PBEsol+D3(BJ)+SOC gives a sheet of Janus SnSSe (P3m1) (4 layers) (remark: doubtful) an ionization energy of 6.22 eV.